Simulation summary

compound & space group & case & theory & remark & result \\
\hline
Mo3S3SeTe2 & Cm, #8 & ultrathin sheet, 2L & r2SCAN+rVV10 & doubtful & electron affinity 3.54 eV \\
CoPdP & P4/nmm & Rh substituting for Co, 1 in 8 & r2SCAN+rVV10 & - & density of states within about 0.4 eV of the Fermi level 0.270 states/eV per atom \\
TiNb3C3 & R3m, #160 & neutral N interstitial (N_i), 28-atom cell, μi = μi(pure element) & PBEsol & - & formation energy -3.19 eV \\
CuAsO2 & P-1, #2 & ultrathin sheet, layer count 1 & rVV10 & - & cleavage energy 0.38 J/m2 \\
Zr2WGe2 & P4/mbm, #127 & - & WC & - & calculated band gap 0.00 eV \\
TaW2SnS8 & Cm & - & mBEEF & - & density of states within about 0.4 eV of the Fermi level 0.258 states/eV per atom \\
(100) MnAuAg surface & I4mm, #107 & 6.6-Å-thick slab & HSE06 & doubtful & work function 3.99 eV \\
SrPd2SnAs & P4/nmm & neutral Sn vacancy, 30-atom cell, from the pure elements & r2SCAN & - & formation energy 2.07 eV \\
(10-10) La3NiIn3Ge2 surface & P-62m, #189 & 12.9-Å-thick slab & optB88-vdW & - & work function 2.65 eV \\
AuAg4 & R-3m & (10-11) surface, 4.9 Å film & HSE06 & doubtful: it includes the strain energy of another functional's geometry & surface energy 0.88 J/m2 \\
Ca3Tl4Al2 & C2/m & - & r2SCAN & - & lattice constant a 11.56 Å; lattice constant b 4.852 Å; lattice constant c 9.302 Å; density 6.939 g/cm³; mean distance to the nearest neighbour 2.925 Å; β of the conventional cell 114.6 ° \\
Ta3W12Mo & C2/m, #12 & Bi-for-W substitution (BiW) (site 5 of 6), substituted fraction x = 1/36 & r2SCAN & doubtful & substitution energy 3.37 eV \\